Pd3Cu2Ag [P-3m1] was studied in SevenNet-0 (machine-learned potential), where its shear modulus (VRH average) equals 20.66 GPa, its polycrystalline Young's modulus (Hill) equals 59.14 GPa, its highest Γ-point phonon frequency of the simulation cell equals 204.4 1/cm, its mixing energy relative to PdCu and PdAg in the Pm-3m structure equals 37.67 meV per atom, its ν_VRH equals 0.431 and its aggregate compressional wave velocity V_P equals 4.070 km s⁻¹.
Within PET-MAD-S 1.6 (machine-learned potential), SrCu2SiSe2Te2 [C2] is found to have a shear modulus (VRH average) of 16.86 GPa, a polycrystalline Young's modulus (Hill) of 43.20 GPa, a ν_VRH of 0.281, an aggregate compressional wave velocity V_P of 3.244 km s⁻¹, a polycrystalline transverse sound velocity of 1.790 km s⁻¹ and a θ_D^el of 200.8 K.
Within SevenNet-0 (machine-learned potential), Zr3RhPd2Al3 [P-62m] (remark: doubtful: it relaxed to a cell whose proportions differ from the given one's by over 8%) is found to have a shear modulus (VRH average) of 23.48 GPa, a polycrystalline Young's modulus (Hill) of 66.51 GPa, an elastic stiffness coefficient c11 of 177.3 GPa, an elastic stiffness coefficient c12 of 136.0 GPa, an elastic stiffness coefficient c13 of 122.3 GPa and an elastic stiffness coefficient c33 of 127.9 GPa.
Within PET-MAD-S 1.6 (machine-learned potential), Cd8S7O [P3m1] is found to have a shear modulus (VRH average) of 14.84 GPa, a polycrystalline Young's modulus (Hill) of 41.37 GPa, a highest Γ-point phonon frequency of the simulation cell of 399.5 1/cm, a ν_VRH of 0.394, an aggregate compressional wave velocity V_P of 4.141 km s⁻¹ and a polycrystalline transverse sound velocity of 1.733 km s⁻¹.